Computed values

Fe2BiSbO8 [Immm, No. 71], uniaxial strain ε = +2.4% along [100]
functional: r2SCAN+SOC
magnetic moment per atom: 0.00 μ_B/atom

CuNiGe3O8 [Cm, No. 8]
functional: PBEsol+U
magnetic moment per atom: 0.23 μ_B/atom

HfCo2Ag [P4/mmm, No. 123]
functional: rVV10
magnetic moment per atom: 0.21 μ_B/atom

MnGaSn [I4mm, No. 107]
functional: r2SCAN+SOC
remark: not the ground state
magnetic moment per atom: 0.82 μ_B/atom